First-principles data

[HSE06] ZrS₂Br₂, 2D slab: electron affinity = 4.31 eV
[PBEsol] In₃Al₂AsSb₄(1 0 0) [#119], 4.5 Å slab: surface energy = 0.43 J/m²